{"formula": "amorphous InGaZnO4 (cooled at 3 K/ps)", "case": "O atom (bonded to 2 In and 1 Ga at 1.88 to 2.20 Å), defect-free, quenched sample 4", "xc": "r²SCAN", "remark": "such values missed their lab check; a learned potential made the glass", "¹⁷O C_Q [MHz]": 5.52, "η (EFG)": 0.44}
{"formula": "amorphous In-Ga-Zn oxide (In:Ga:Zn = 1:1:4)", "case": "O atom (bonded to 1 Ga and 3 Zn at 1.87 to 2.01 Å), defect-free, quenched sample 1", "xc": "r2SCAN with semicore states", "remark": "such values missed their lab check; a learned potential made the glass", "¹⁷O C_Q [MHz]": 2.43}
{"formula": "amorphous In-Ga-Zn oxide (In:Ga:Zn = 3:1:2)", "case": "O atom (bonded to 2 In and 2 Zn; 2.94 Å from the defect) at an O vacancy holding one H (charge +1; as H on metal; the missing O was bonded to 3 In and 1 Zn; nearest metals Zn at 1.8 Å, In at 2.1 Å, In at 2.5 Å, In at 2.6 Å and Zn at 3.6 Å)", "xc": "HSE06 on r2SCAN geometries", "remark": "such values missed their lab check; a learned potential made the glass", "¹⁷O C_Q [MHz]": -2.84}
{"formula": "In-Ga-Zn oxide (amorphous, 1:1:2 metal atomic ratio)", "case": "O atom (bonded to 1 In, 1 Ga and 1 Zn; 3.53 Å from the defect) at an O vacancy (charge 0; the missing O was bonded to 2 In and 2 Zn; nearest metals Zn at 1.7 Å, In at 1.8 Å, In at 2.5 Å, Zn at 2.6 Å and Zn at 3.5 Å)", "xc": "r²SCAN", "remark": "such values missed their lab check; a learned potential made the glass", "¹⁷O C_Q [MHz]": 5.06, "η (EFG)": 0.77}
{"formula": "amorphous In-Ga-Zn oxide (In:Ga:Zn = 1:2:1)", "case": "O atom (bonded to 1 In and 2 Ga; 3.32 Å from the defect) at an O vacancy (charge 0; the missing O was bonded to 3 In and 1 Ga; nearest metals In at 1.3 Å, Ga at 2.0 Å, In at 2.4 Å, In at 2.5 Å and Zn at 3.1 Å)", "xc": "HSE06 on r2SCAN geometries", "remark": "such values missed their lab check; a learned potential made the glass", "¹⁷O C_Q [MHz]": 5.82}
{"formula": "In-Ga-Zn oxide (amorphous, 2:1:1 metal atomic ratio)", "case": "O atom (bonded to 3 In; 1.53 Å from the defect) at interstitial H (charge +1; as a hydroxyl; nearest metals Zn at 2.4 Å, Ga at 2.5 Å, In at 2.6 Å, In at 2.7 Å and In at 2.7 Å)", "xc": "HSE06 on r2SCAN geometries", "remark": "such values missed their lab check; a learned potential made the glass", "¹⁷O C_Q [MHz]": 3.76}